1. amorphous InZnO_x (In/Zn = 1/1), In atom (bonded to 6 O; 2.62 Å from the defect) at interstitial H (charge -1; as a hydroxyl; nearest metals Zn at 2.3 Å, In at 2.5 Å, In at 2.6 Å, In at 2.8 Å and In at 2.8 Å): DFT-r2SCAN (remark: such values missed their lab check, which had only other elements; a learned potential made the glass; metals trap two of the electrons, and in HSE06 such forms are almost never as stable as charge +1; includes a lasting rearrangement of the glass) ¹¹⁵In quadrupolar coupling constant C_Q -195 MHz, electric-field-gradient (EFG) asymmetry η 0.39